Crystal & System & Functional & Remark & Result \\
\hline
bare W(110) surface & reaction Mo(PhEt)2 → C16H19Mo* + H* (by C-H scission; Mo(PhEt)2 = bis(ethylbenzene)molybdenum) at a full inhibitor layer of acetylacetone (enol) (bound by Hacac → C5H7O2* + ½ H2; 2.7 per nm²), less one molecule per cell,, 1.48 nm² cell, gas at 10 Pa & transition-state theory on rev-vdW-DF2//r2SCAN+rVV10 & not checked against measurements; assumes that the H is carried off; with estimated vibrations & log10 of the net rate per site in s⁻¹, ignoring competing reactions (150 °C) 4.2; log10 of the net rate per site in s⁻¹, ignoring competing reactions (250 °C) 4.1; log10 of the net rate per site in s⁻¹, ignoring competing reactions (350 °C) 4.0 \\
bare Ru(0001) surface & reaction Ru(chd)(CO)3 → Ru(chd)(CO)2* + CO* (Ru(chd)(CO)3 = tricarbonyl(1,3-cyclohexadiene)ruthenium) at a full inhibitor layer of ethanol (bound by EtOH → C2H5O* + ½ H2; 5.7 per nm²), less one molecule per cell,, 1.57 nm² cell, gas at 10 Pa & transition-state theory on r2SCAN+rVV10 & not checked against measurements; from a constrained structure, not a true saddle; the inhibitors move aside, over an unknown barrier; the rate leaves out the wait in a deeper state, so may be far too fast; the top may be a constrained point on the way into the layer; with estimated vibrations & log10 of the net rate per site in s⁻¹, ignoring competing reactions (150 °C) -5.6; log10 of the net rate per site in s⁻¹, ignoring competing reactions (250 °C) -5.2; log10 of the net rate per site in s⁻¹, ignoring competing reactions (350 °C) -4.9 \\
OH-terminated amorphous HfO$_{2}$ (6.7 OH nm⁻²) & reaction O-H* + RuCpEt(CO)2 → O-Ru(C5H5)(CO)2* + C2H6 (RuCpEt(CO)2 = dicarbonyl(cyclopentadienyl)(ethyl)ruthenium), 1.19 nm² cell, gas at 10 Pa & transition-state theory on r2SCAN+rVV10 & this method missed its lab check on sticking probabilities; one patch of a glass that a learned potential made; with estimated vibrations & log10 of the net rate per site in s⁻¹, ignoring competing reactions (150 °C) -9.9; log10 of the net rate per site in s⁻¹, ignoring competing reactions (250 °C) -8.4; log10 of the net rate per site in s⁻¹, ignoring competing reactions (350 °C) -7.3; log10 of the net rate per site in s⁻¹, ignoring competing reactions (450 °C) -6.5 \\
OH-terminated amorphous SiO$_{2}$ (4.1 OH nm⁻²) & reaction O-H* + RuCpEt(CO)2 → O-Ru(C5H5)(CO)2* + C2H6 (RuCpEt(CO)2 = dicarbonyl(cyclopentadienyl)(ethyl)ruthenium), 1.45 nm² cell, gas at 10 Pa & transition-state theory on ωB97M-V//r2SCAN+rVV10 & r2SCAN+rVV10 missed its lab check on sticking probabilities; an approximate top, which may be no true saddle; one patch of a glass that a learned potential made; the slab has a lower form & log10 of the net rate per site in s⁻¹, ignoring competing reactions (150 °C) -1.5; log10 of the net rate per site in s⁻¹, ignoring competing reactions (250 °C) -1.4; log10 of the net rate per site in s⁻¹, ignoring competing reactions (350 °C) -1.4; log10 of the net rate per site in s⁻¹, ignoring competing reactions (450 °C) -1.3 \\
bare Mo(110) surface & reaction Hf(NMe2)4 → Hf(NMe2)3* + NMe2* (Hf(NMe2)4 = tetrakis(dimethylamido)hafnium) at a full inhibitor layer of bis(dimethylamino)dimethylsilane (bound by SiMe2(NMe2)2 → SiC6H17N2* + ½ H2; 2.0 per nm²), 1.54 nm² cell, gas at 10 Pa & transition-state theory on optB88-vdW//r2SCAN+rVV10 & not checked against measurements; from a constrained structure, not a true saddle; the final products' energy is unknown; the inhibitors move aside, over an unknown barrier; with estimated vibrations & log10 of the net rate per site in s⁻¹, ignoring competing reactions (150 °C) -44.2; log10 of the net rate per site in s⁻¹, ignoring competing reactions (250 °C) -37.0; log10 of the net rate per site in s⁻¹, ignoring competing reactions (350 °C) -32.0 \\
Cu$_{2}$O(100) model of the Cu native oxide, with 5.6 bridging OH sites per nm² & reaction [C2H5O]* + Hf(NMe2)4 → NMe2* + [C2H5O]Hf(NMe2)3 (Hf(NMe2)4 = tetrakis(dimethylamido)hafnium) at a full inhibitor layer of ethanol (bound by EtOH + OH* → C2H5O* + H2O; 5.6 per nm²), less one molecule per cell,, 1.43 nm² cell, gas at 10 Pa & transition-state theory on optB88-vdW//r2SCAN+rVV10 & not checked against measurements; from a constrained structure, not a true saddle; in the adsorbed product the ligand only bridges to the surface; other bonds change too; with estimated vibrations & log10 of the net rate per site in s⁻¹, ignoring competing reactions (150 °C) -29.0; log10 of the net rate per site in s⁻¹, ignoring competing reactions (250 °C) -24.7; log10 of the net rate per site in s⁻¹, ignoring competing reactions (350 °C) -21.8 \\
amorphous Si3N4 with 4.3 NH2 and 4.3 NH per nm² & reaction [CH3O3S]* + Ru(EtCp)2 → EtCp* + [CH3O3S]Ru(EtCp) (Ru(EtCp)2 = bis(ethylcyclopentadienyl)ruthenium) at a full inhibitor layer of methanesulfonic acid (bound by MeSO3H + NH2* → CH3SO3* + NH3; 3.4 per nm²), less one molecule per cell,, 1.16 nm² cell, gas at 10 Pa & transition-state theory on r2SCAN+rVV10 & not checked against measurements; from a constrained structure, not a true saddle; its edge-sharing tetrahedra may be unusually reactive; one patch of a glass that a learned potential made; the final products' energy is unknown; the slab has a lower form; with estimated vibrations & log10 of the net rate per site in s⁻¹, ignoring competing reactions (150 °C) -55.1; log10 of the net rate per site in s⁻¹, ignoring competing reactions (250 °C) -44.9; log10 of the net rate per site in s⁻¹, ignoring competing reactions (350 °C) -37.9 \\
bare Cu(111) & reaction HfCp(NMe2)3 → C11H22HfN3* + H* (by C-H scission; HfCp(NMe2)3 = (cyclopentadienyl)tris(dimethylamido)hafnium) at a full inhibitor layer of butanethiol (bound by BuSH → C4H9S* + ½ H2; 6.1 per nm²), less one molecule per cell,, 1.48 nm² cell, gas at 10 Pa & transition-state theory on optB88-vdW//r2SCAN+rVV10 & not checked against measurements; a product has no bond to the surface, and might desorb; a surface atom is drawn up, over an unknown barrier; an unconfirmed saddle; assumes that the H is carried off; with estimated vibrations & log10 of the net rate per site in s⁻¹, ignoring competing reactions (150 °C) -19.3; log10 of the net rate per site in s⁻¹, ignoring competing reactions (250 °C) -16.1; log10 of the net rate per site in s⁻¹, ignoring competing reactions (350 °C) -13.9 \\
TiN(100) (clean surface) & reaction MoCp2H2 → MoH2(C5H5)* + C5H5* (MoCp2H2 = bis(cyclopentadienyl)dihydridomolybdenum) at a full inhibitor layer of bis(dimethylamino)dimethylsilane (bound by SiMe2(NMe2)2 → SiC4H12N* + C2H6N*; 1.1 per nm²), 1.78 nm² cell, gas at 10 Pa & transition-state theory on optB88-vdW//r2SCAN+rVV10 & not checked against measurements; its electronic state is in doubt; with estimated vibrations & log10 of the net rate per site in s⁻¹, ignoring competing reactions (150 °C) -18.8; log10 of the net rate per site in s⁻¹, ignoring competing reactions (250 °C) -15.4; log10 of the net rate per site in s⁻¹, ignoring competing reactions (350 °C) -13.2 \\
OH-terminated amorphous Al$_{2}$O$_{3}$ (7.2 OH nm⁻²) & reaction Mo(CO)6 → Mo(CO)5* + CO at a full inhibitor layer of butanoic acid (bound by nPrCOOH + OH* → C4H7O2* + H2O; 4.5 per nm²), 1.11 nm² cell, gas at 10 Pa & transition-state theory on r2SCAN+rVV10 & not checked against measurements; a surface atom is drawn up, over an unknown barrier; from a constrained structure, not a true saddle; one patch of a glass that a learned potential made; the final products' energy is unknown; the slab has a lower form; with estimated vibrations & log10 of the net rate per site in s⁻¹, ignoring competing reactions (150 °C) -54.5; log10 of the net rate per site in s⁻¹, ignoring competing reactions (250 °C) -44.2; log10 of the net rate per site in s⁻¹, ignoring competing reactions (350 °C) -37.1 \\
OH-terminated amorphous InGaZnO$_{4}$ (6.9 OH nm⁻²) & reaction O-H* + Hf(NMe2)4 → O-Hf(NMe2)3* + HNMe2 (Hf(NMe2)4 = tetrakis(dimethylamido)hafnium) at a full inhibitor layer of aniline (bound by aniline + OH* → C6H6N* + H2O; 4.3 per nm²), less one molecule per cell,, 1.16 nm² cell, gas at 10 Pa & transition-state theory on rev-vdW-DF2//r2SCAN+rVV10 & not checked against measurements; one patch of a glass that a learned potential made; the slab has a lower form; with estimated vibrations & log10 of the net rate per site in s⁻¹, ignoring competing reactions (150 °C) -9.4; log10 of the net rate per site in s⁻¹, ignoring competing reactions (250 °C) -8.8; log10 of the net rate per site in s⁻¹, ignoring competing reactions (350 °C) -8.4 \\
hydroxylated ZrO$_{2}$($\bar{1}$11) in the monoclinic phase, with 4.5 bridging OH/nm² & reaction [C5H13O2Si]* + Ru(EtCp)2 → EtCp* + [C5H13O2Si]Ru(EtCp)* (Ru(EtCp)2 = bis(ethylcyclopentadienyl)ruthenium) at a full inhibitor layer of trimethoxy(propyl)silane (bound by Si(nPr)(OMe)3 + H* → SiC5H13O2* + CH4O; 2.3 per nm²), 1.33 nm² cell, gas at 10 Pa & transition-state theory on rev-vdW-DF2//r2SCAN+rVV10 & not checked against measurements; from a constrained structure, not a true saddle; the final products' energy is unknown; with estimated vibrations & log10 of the net rate per site in s⁻¹, ignoring competing reactions (150 °C) -59.9; log10 of the net rate per site in s⁻¹, ignoring competing reactions (250 °C) -48.8; log10 of the net rate per site in s⁻¹, ignoring competing reactions (350 °C) -41.3 \\
H/4H-SiC(0001) (one H on every first-layer Si) & reaction Si-H* + HfCl4 → Si-HfCl3* + HCl, 0.98 nm² cell, gas at 10 Pa & transition-state theory on ωB97M-V//r2SCAN+rVV10 & r2SCAN+rVV10 missed its lab check on sticking probabilities; on the hexagonally stacked one of this polytype's two terraces; with estimated vibrations & log10 of the net rate per site in s⁻¹, ignoring competing reactions (150 °C) -30.9; log10 of the net rate per site in s⁻¹, ignoring competing reactions (250 °C) -25.1; log10 of the net rate per site in s⁻¹, ignoring competing reactions (350 °C) -21.1; log10 of the net rate per site in s⁻¹, ignoring competing reactions (450 °C) -18.2 \\